Simulation summary

At the HSEsol level, an isolated sheet of molybdenum(IV) telluride (bilayer, 180° twist, Te on top of Mo) shows a valence band maximum below the vacuum level of 5.25 eV.
At the PBE+D2 level, an isolated sheet of molybdenum(IV) selenide (bilayer, parallel stacking, Se over Se) shows a valence band maximum below the vacuum level of 5.33 eV.
According to PBE, an isolated sheet of tungsten(IV) sulfide (bilayer, 180° twist, S on top of S) has a valence band maximum below the vacuum level of 5.34 eV.
At the LDA level, an isolated sheet of molybdenum(IV) sulfide (bilayer, 180° twist, S on top of Mo) shows a valence band maximum below the vacuum level of 5.50 eV.
According to rVV10, a sheet of PbSe (remark: doubtful) has a valence band maximum below the vacuum level of 6.43 eV.
According to LDA, an isolated sheet of In2 S1 Se1 (2L, θ = 180°, Se-over-hollow registry) (remark: doubtful) has a valence band maximum below the vacuum level of 6.18 eV.
At the PBE+D3(BJ) level, an isolated sheet of Bi1 Sb1 Te3 (bilayer, 180° twist, Te on top of Te) (remark: doubtful) shows a valence band maximum below the vacuum level of 4.84 eV.
According to HSE06, an isolated sheet of zirconium disulphide (bilayer, 0° twist, S over deeper-lying S) has a valence band maximum below the vacuum level of 7.02 eV.
According to PBE+D3(BJ), an isolated sheet of Bi2 Se1 Te2 (bilayer, 180° twist, Te on top of Te) has a valence band maximum below the vacuum level of 5.17 eV.
According to r²SCAN+D3(BJ)+SOC, an isolated sheet of S1 Se1 W1 (2L, θ = 180°, S-over-hollow registry) (remark: doubtful) has a valence band maximum below the vacuum level of 4.36 eV.
According to r²SCAN, an isolated sheet of Ga1 In1 S2 (bilayer, parallel stacking, S over S) (remark: doubtful) has a valence band maximum below the vacuum level of 6.71 eV.
According to PBE, an isolated sheet of S1 Te1 W1 (remark: doubtful) has a valence band maximum below the vacuum level of 4.31 eV.